Calculated properties

When a thin film exposing the (001) face of Sr₂MnO₄ (thickness ~12 Å, Pb replacing the outermost Sr atoms) is calculated with r2SCAN, the work function φ is 4.50 eV.

We ran PBEsol on a (110)-oriented surface of ordered Ta₀.₂₅Nb₀.₇₅ [Fm-3m] (slab thickness = 11.7 Å) and found that its density of states within about 0.2 eV of the Fermi energy is 1.446 states/eV per atom.